{"compound": "Te20O41", "space_group": "P1, No. 1", "method": "DFT (r2SCAN)", "bulk modulus [GPa]": 27}
{"compound": "barium hexafluoroiridate(IV)", "space_group": "R-3, No. 148", "method": "DFT (r2SCAN)", "bulk modulus [GPa]": 43}
{"compound": "Hf3SnO8", "space_group": "Pmmm, No. 47", "method": "DFT (r2SCAN)", "bulk modulus [GPa]": 221}
{"compound": "MgV2F12", "space_group": "P21", "method": "r²SCAN+U+rVV10", "bulk modulus [GPa]": 21}
{"compound": "Fe6Co3Sn7Ge2", "space_group": "P6/mmm", "method": "DFT (PBEsol)", "bulk modulus [GPa]": 136}
{"compound": "Ta5Ir31Pd4", "space_group": "P-6m2, No. 187", "method": "DFT (r2SCAN)", "bulk modulus [GPa]": 337}
{"compound": "VRe3N2", "space_group": "P-6m2, No. 187", "method": "DFT (r2SCAN)", "bulk modulus [GPa]": 398}
{"compound": "aluminium oxide", "space_group": "Pm, No. 6", "method": "DFT (r2SCAN)", "bulk modulus [GPa]": 165, "measured": "Al2O3 (corundum, R-3c): bulk modulus = 254 GPa (polycrystal, 298 K)"}
{"compound": "Rh3Sn", "space_group": "Pm-3m, No. 221", "method": "DFT (r2SCAN)", "bulk modulus [GPa]": 223}
{"compound": "Ta3Ag2Au2", "space_group": "I4/mmm", "method": "DFT (r2SCAN)", "bulk modulus [GPa]": 166}
{"compound": "AgVMoO5(TeO3)", "space_group": "P21/c", "method": "DFT (r2SCAN)", "bulk modulus [GPa]": 24}
{"compound": "CoMnO2", "space_group": "Pna21", "method": "r²SCAN+U", "bulk modulus [GPa]": 130}
{"compound": "K5Ba3Bi4Hf4O24", "space_group": "P-43m, No. 215", "method": "DFT (r2SCAN)", "bulk modulus [GPa]": 148}
{"compound": "CsNi2Si2", "space_group": "I4/mmm, No. 139", "method": "DFT (r2SCAN)", "bulk modulus [GPa]": 35}
{"compound": "high-pressure delta-vanadia", "method": "r²SCAN+U+rVV10", "bulk modulus [GPa]": 143, "measured": "V2O5 (Pmmn): bulk modulus = 50 GPa"}
{"compound": "ordered Hf2.5Zr1.5AsN4Te", "space_group": "P3m1, No. 156", "method": "DFT (r2SCAN)", "bulk modulus [GPa]": 145}
{"compound": "Ti6Al4N3", "space_group": "R-3m, No. 166", "method": "DFT (r2SCAN)", "bulk modulus [GPa]": 157}
{"compound": "Sr9Bi2Te6", "space_group": "P21/c", "method": "r²SCAN+rVV10", "bulk modulus [GPa]": 32}
{"compound": "CuGeSbTe", "space_group": "R3m", "method": "r²SCAN+rVV10", "bulk modulus [GPa]": 59}
{"compound": "CoOsSiP7", "space_group": "Pc", "method": "DFT (r2SCAN)", "bulk modulus [GPa]": 144}
{"compound": "Cs7Ca2H11", "space_group": "I4/mmm, No. 139", "method": "r²SCAN+rVV10", "bulk modulus [GPa]": 15}
{"compound": "Co8(HPO2Cl)(H2PO2)7Cl8·8H2O", "space_group": "P1, No. 1", "method": "r²SCAN+U+rVV10", "bulk modulus [GPa]": 21}
{"compound": "sodium cuprate(III)", "space_group": "C2/m, No. 12", "method": "DFT (r2SCAN)", "bulk modulus [GPa]": 74}
{"compound": "Pa3AsN4", "space_group": "R-3m, No. 166", "method": "DFT (r2SCAN)", "bulk modulus [GPa]": 181}